First-principles data

* Cu3SbSe4 [I-42m], Pt substituting for Sb, 1 in 4: DFT (PBEsol) DOS within ~0.4 eV of EF 0.426 states/eV per atom
* tetragonal TiAg3Zn12 [P4/mmm, #123], neutral Ti-on-Zn antisite (site 5 of 5), cell size N_atoms = 32: r²SCAN+SOC DOS within ~0.4 eV of EF 0.373 states/eV per atom
* Nb3Si2 [P4/mbm], Cd substituting for Nb (4-fold site), 1 in 18: r²SCAN-L DOS within ~0.4 eV of EF 0.499 states/eV per atom
* cubic La3Pt3Bi4 [I-43d, #220], Hf-on-La substitution, x_Hf = 16.7%: DFT (PBEsol) DOS within ~0.4 eV of EF 0.715 states/eV per atom
* trigonal Ti2Pt2SSe7 [P3m1, #156]: mBEEF DOS within ~0.4 eV of EF 0.300 states/eV per atom
* rhombohedral SrPtCuZn [R3m, #160]: HISS (remark: doubtful) DOS within ~0.4 eV of EF 0.295 states/eV per atom
* orthorhombic Fe4Co3NiB4 [Amm2, #38]: DFT (PBEsol) DOS within ~0.4 eV of EF 0.934 states/eV per atom, spin polarization P close to the Fermi level -26.15 %, largest single-site spin moment (m_max) 1.698 μ_B
* MnP-type PtSi, In-on-Pt substitution, substituted fraction x = 1/16: DFT (r2SCAN) DOS within ~0.4 eV of EF 0.260 states/eV per atom